Simulation summary

With PET-OMat-S (machine-learned potential), we obtain for Ta3CN2 (Amm2) (-3.6% biaxial strain in the (001) plane) an E_strain of 62.38 meV atom⁻¹ and an average in-plane normal stress (+ tensile, − compressive) of -24.68 GPa.
With r2SCAN+rVV10, we obtain for rhombohedral ordered Si3.5Ge0.5C3 (R3m) a volume of 12.0 Å3/atom.
With r²SCAN, we obtain for rock-salt HoSb a density of states N(E) averaged over approximately EF ± 0.2 eV of 0.481 states/eV per atom, an average electron speed at the Fermi level of 1.174 10⁵ m/s, a spin polarization near the Fermi level of -72.06 % and a largest local spin magnetic moment μ_spin of 3.826 Bohr magnetons. As measured, HoSb (Fm-3m) has an ordered moment of 9.3 μB (for Ho).
With rev-vdW-DF2, we obtain for trigonal PtMoTe4 (P-3m1) a lattice parameter along the a axis of 3.881 Å, a c-axis length of 11.76 Å, a theoretical density of 8.673 g cm⁻³ and a mean nearest-neighbor separation of 2.729 Å.